crystal, case, functional, remark, result
H-terminated Ge(111) (one H per top Ge atom) with 4.8 H per nm² replaced by Br, "reaction H(surface) + HBr(g) → Br(surface) + H2(g), periodic surface cell, 1.25 nm² in area", r2SCAN+rVV10, this method missed its lab check on metals, mean reaction energy (from zero up to this coverage) -0.86 eV; mean reaction energy (from 2.4 per nm² up to this coverage) -0.79 eV
"silicon (111) surface, initially bare with a (2×2) adatom and rest-atom structure, with 11.7 × 10¹⁴ Cl atoms/cm² adsorbed", "reaction HCl(g) → Cl(surface) + 1/2 H2(g), periodic surface cell, 1.53 nm² in area", rev-vdW-DF2//r2SCAN+rVV10, "r2SCAN+rVV10 missed its lab check on metals; a rebuilt layer, which a real surface needn't reach", mean reaction energy (from zero up to this coverage) -1.33 eV